When a recoiling N atom in Si3N4 (β-Si3N4 structure, off the threefold axes, bonded to 3 Si, 182-atom cell at 0 K, kicked about 3° off the line of one of its bonds, away from that neighbour, 54° from pointing at a bonded neighbour, 93° from the c axis, on a line that passes 0.2 Å from the N atom 4.2 Å ahead) is calculated with r²SCAN molecular dynamics, the maximum displacement of the primary knock-on atom after a recoil of 11.9 eV is 1.30 Å, the maximum displacement of the primary knock-on atom after a recoil of 14.3 eV is 1.59 Å, the maximum displacement of the primary knock-on atom after a recoil of 17.2 eV is 2.02 Å, the maximum displacement of the primary knock-on atom after a recoil of 18.8 eV is 2.30 Å and the maximum displacement of the primary knock-on atom after a recoil of 20.6 eV is 4.33 Å.
When HN(CH₃)₂ adsorbed on the Al/Ni termination of NiAl(110) is calculated with rev-vdW-DF2 (remark: this method missed its lab check), the adsorbate binding energy (negative = attractive) is -1.11 eV and the E_form (ref. CH₄(g), NH₃(g), H₂(g)) is 0.78 eV.
We ran LDA on P42/nmc HfO₂ containing 4.69% uncompensated V_O per O site (unstrained Hf₃₂O₆₁ supercell) (remark: not checked against measurements) and found that its smallest of the three pseudocubic lattice parameters is 4.993 Å, its intermediate axis length of the pseudocubic unit cell is 4.995 Å and its longest pseudocubic lattice constant is 5.092 Å.
We ran r²SCAN on substitutional Ti on the Zn site in ZnInGaO₄ (#160) (remark: the spin is unsure) and found that its no. of unpaired electrons for defect charge +2 is 0.0 and its no. of unpaired electrons for defect charge +1 is 1.
When isolated Mg atom on substrate-free 1T-TiS₂ single layer with a cross-layer S vacancy pair on nearest-neighbour top and bottom sites is calculated with RPBE on r²SCAN+rVV10 geometries (remark: the same calculation in r2SCAN+rVV10 missed its lab check; the empty opening is metastable), the depth of the deepest binding site below the free-atom energy (positive if bound) is 1.52 eV, the ΔE_TS for atom permeation, referenced to the gas-phase atom is -0.24 eV, the lowest-energy-site energy with respect to an adatom on the pristine monolayer is 0.60 eV and the energy at the top of the pass-through path measured from the adatom state on the pristine monolayer is 1.88 eV.
We ran ωB97X-D3(BJ) on gaseous ScH (name: scandium monohydride) (remark: a ground state's spin is unsure) and found that its stockholder (Hirshfeld) charge on Sc is 0.23 e and its stockholder (Hirshfeld) charge on H is -0.23 e.
When an F atom (in ClF; bonded to Cl) of reacted ClF3 (split into ClFO (with O from the slab, with no bond to the surface) and 2 × F (on Al)) on amorphous Al₂O₃ with 7.2 OH groups/nm² (0.90 nm⁻² coverage) is calculated with PBEsol ΔSCF on r²SCAN+rVV10 geometries (remark: not checked against measurements; one small patch, and a learned potential made the glass; the surface is metastable, as it has a lower form; other products may be lower; less sure, as electrons probably drifted into a level that the hole pulls down), the F 1s binding energy shift relative to the average over inequivalent F atoms bonded to Cl in gas-phase ClF₃ is -2.56 eV.
When an In atom (bonded to 6 O; 3.99 Å from the defect) at interstitial H (charge -1; as a hydroxyl; nearest metals In at 2.7 Å, In at 2.8 Å, In at 2.8 Å, In at 2.8 Å and In at 2.9 Å) in amorphous In-Zn oxide (In:Zn = 5:1) is calculated with LAK on r²SCAN geometries (remark: such values missed their lab check, which had only other elements; a learned potential made the glass; metals trap two of the electrons, and in HSE06 such forms are almost never as stable as charge +1; includes a lasting rearrangement of the glass), the ¹¹⁵In NQCC (C_Q) is -172 MHz.
We ran B3LYP-D4/C-PCM with no outer waters on the aqueous species Sb(C₂O₄)(OH)₂⁻ (seesaw, singlet, ligand bound by 2 carboxyl O; ligand, in any protonation state: oxalate) and found that its oxygen–hydrogen bond length for the most positive hydrogen is 0.972 Å, its zero point energy E_ZP is 134.6 kJ/mol and its coordination number of the Sb center is 4.
When a Hf atom (bonded to 3 N and 5 C, and to O of the surface) of intact adsorbed HfCp(NMe2)3 on (0001) face of ruthenium with 25% of its hcp hollows filled by oxygen in a 2×2 superstructure (0.99 nm⁻² coverage) is calculated with PBEsol ΔSCF on r²SCAN+rVV10 geometries (remark: not checked against measurements; less sure for a transition metal in a compound), the core-level Hf 4f7/2 binding-energy shift (relative to Hf bonded to 3 N and 5 C in gaseous HfCp(NMe2)3, after adding the adsorbate-free surface's work function) is 0.55 eV.
When a pair made of a Se monovacancy and an interstitial H atom in 2H-WSe₂ (2H polytype, at the measured lattice, charge +1, atom: Se with 3 W at 2.51 to 2.53 Å, 4.2 Å from the defect) is calculated with r²SCAN ΔSCF (remark: such values missed their lab check, which had only other elements), the Se 3d XPS chemical shift relative to the defect-free host is 0.47 eV, the initial-state Se 3d binding-energy shift with respect to the pristine crystal is 0.50 eV and the final-state term of the Se 3d CLS (referenced to the defect-free bulk) is -0.03 eV.
We ran rev-vdW-DF2//r²SCAN+rVV10 on the reaction H(surface) + HBr(g) → Br(surface) + H2(g) on Si(100)-(2×1):H (one H on each dimer atom) with 6.8 H per nm² replaced by Br (lateral cell area of 1.18 nm²) (remark: r2SCAN+rVV10 missed its lab check on metals) and found that its cumulative average reaction energy up to this coverage, starting from zero is -0.85 eV and its mean energy change of the reaction on going from 5.1 nm⁻² to this coverage is -0.76 eV.
We ran rev-vdW-DF2 on solid Mo(C5H4tBu)2H2 (molecular crystal in the P1̄ structure, primitive cell of 2 formula units) (remark: this method missed its lab check on differences between like compounds; this functional's sublimation energies depend on the pseudopotentials) and found that its static-lattice sublimation energy is 121.0 kJ/mol, its molar enthalpy of sublimation at T = 298 K, taken as the electronic sublimation energy minus 2RT is 116.1 kJ/mol, its crystal dissociation energy into unrelaxed monomers is 123.1 kJ/mol and its molecular relaxation energy (gas-phase minimum minus isolated molecule at its crystal geometry) is -2.1 kJ/mol.
When the reaction [C6H6N]* + HfCl4 → Cl* + [C6H6N]HfCl3 at a full inhibitor layer of aniline (bound by aniline + OH* → C6H6N* + H2O; 3.9 per nm²), less one molecule per cell, on amorphous Ta₂O₅ with 4.7 OH/nm² (lateral cell area: 1.27 nm²) is calculated with r²SCAN+rVV10 (remark: not checked against measurements; one patch of a glass that a learned potential made; the slab has a lower form), the overall energy change of reaction from isolated reactants to isolated products is 0.73 eV.
We ran scalar-relativistic r²SCAN on the Tc + Os system (two neutral atoms in free space) (Φ = V/V_C, with V_C the bare-nucleus Coulomb repulsion, lowest electronic state found) (remark: not checked against measurements) and found that its V(r)/[Z₁Z₂e²/(4πε₀r)] at a separation of 0.8 Å is 0.0112, its V(r)/[Z₁Z₂e²/(4πε₀r)] at a separation of 0.9 Å is 0.00737 and its V(r)/[Z₁Z₂e²/(4πε₀r)] at a separation of 1 Å is 0.00486.
We ran PBE0-D3(BJ)//ωB97X-D3(BJ) on dissociative electron attachment to gas-phase TaHCl₃ yielding H⁻ and TaCl₃ (remark: not checked against measurements; a ground state's spin is unsure) and found that its thermodynamic energy threshold E_thr at 0 K is 2.21 eV.
When a short-circuited Pt(111)/wurtzite Al₀.₆₇Sc₀.₃₃N(0001)/Pt(111) capacitor (8 cation planes thick, ordered alloy with zigzag chains of the rarer cation, at +1% biaxial strain, fcc Pt strained to fit the film, abrupt single-domain model) is calculated with LDA on r²SCAN+rVV10 geometries (remark: the same calculation in r2SCAN+rVV10 missed its lab check; includes any change in the interface's bonding), the electron barrier with polarization pointing away from the electrode minus that with it pointing toward the electrode is -0.17 eV.
We ran GGA-PBEsol on V_Sc on ScSi(110) (CrB prototype, Si termination) (bulk-terminated, minimum-surface-energy termination) (remark: the same calculation in r2SCAN missed its lab check on pure metals' adatoms; its lowest form is 2 × Si vacancy plus Sc vacancy plus 2 × Si adatom; a lower path may exist; a lower form of the defect may exist; this ideal face wouldn't be stable in equilibrium) and found that its barrier height for migration along the [001] direction is 2.15 eV, its activation energy Q for [001] diffusion, formation plus migration, at exact stoichiometry and 300 °C is 3.22 eV, its E_m along [001] (from the lowest metastable state on the path) is 1.29 eV, its E_saddle (along [001], relative to the unreconstructed defect) is 1.08 eV, its migration barrier perpendicular to [001] is 6.61 eV and its diffusion activation energy Q = E_f + E_m across [001], stoichiometric crystal at 300 °C is 7.68 eV.
When the gas-phase dissociative electron attachment e⁻ + WCp2H → WCp2⁻ + H is calculated with r²SCAN-D4//ωB97X-D3(BJ) (remark: not checked against measurements), the thermodynamic energy threshold E_thr at 0 K is 2.68 eV.
When the aqueous-phase reaction SiH₂(OH)-Si(GeH₃)₃ + HF₂⁻ (Si–Si cleavage, SiGe cluster model) (plus 3 explicit H2O, etchant conc. 1 M, proceeding associatively) is calculated with ωB97M-V/SMD//B3LYP-D4 (remark: this method missed its lab check), the electronic energy of the product complex relative to the isolated reactants is -162.1 kJ/mol.
We ran r²SCAN on r²SCAN+rVV10 geometries on a C atom (bonded to 3 H and Ga; C-Ga 1.95 Å; one of 2 alike) of intact adsorbed GaMe3 on clean Ir(111) surface (0.98 nm⁻² coverage) (remark: at best metastable, as a reacted form is lower) and found that its initial-state Bader charge of C (no core hole) is -0.39 e, its q_Bader(C) with the core hole (hole charge included) is -1.24 e, its adsorbate's uptake of Bader electrons in response to core ionisation (overstates the charge transfer) is 0.33 and its initial-state ΔBE(C 1s) range across like atoms (max − min) is 0.22 eV.
When gaseous ICl3 (name: iodine trichloride) is calculated with ωB97M-V//ωB97X-D3(BJ), the chlorine 3p content of the orbital containing the added electron in the relaxed negative ion is 51 %, the iodine 5p content of the orbital containing the added electron in the relaxed negative ion is 46 % and the root-mean-square (RMS) radius of the orbital occupied by the extra electron in the geometry-optimized anion is 2.1 Å.
When an O vacancy near the interface of SiO2 on the polar faces of Al0.25Ga0.75N (1.0 Å into the amorphous SiO2 from interface 1, the metal face, (0001), of Al0.25Ga0.75N against SiO2, total charge 0, reaction: the O vacancy + H2 → 2 H on its cations) is calculated with HSE (remark: one path at one site in one model; not checked against measurements), the reverse energy barrier is 1.37 eV.
We ran r²SCAN on the recoil ejection of SiH2 from the surface of H/Si₀.₅Ge₀.₅(100)-(2×1) (1 H per dimer atom) + HCl (1.6 nm⁻²) (kick along the outward normal to the group SiH2 as a whole, which has 1 Si-Si and 1 Si-Ge bonds to the surface and whose Si lies 1.87 Å below the highest atom, 1.22 nm² cell at 0 K) and found that its length of its Si-Si bond to the surface (before the kick) is 2.34 Å, its r(Si–Ge) of the bond to the substrate prior to the kick is 2.38 Å, its mean Si-H bond length within the group (before the kick) is 1.48 Å and its summed Bader atomic charges of the moiety before the momentum kick is 0.13 e.